DFT results

Pd2In (Pnma, #62) by RPBE + Boltzmann transport (remark: the same calculation in r2SCAN missed its lab check) → ρa(373 K), phonon-limited 36.3 μΩ-cm, b-axis phonon-limited resistivity at 373 K 14.9 μΩ-cm, electron-phonon resistivity at 373 K along [001] 10.6 μΩ-cm, direction-averaged phonon-limited resistivity at 373 K 15.9 μΩ-cm